DFT results

Task: estimate the hybrid DFT (HSE06) result for ZnCdW2Se8 (P2) (remark: doubtful: it includes the strain energy of another functional's geometry).
Answer: mixing energy relative to ZnWSe₄ and CdWSe₄ in the Pnc2 structure 3.850 meV atom⁻¹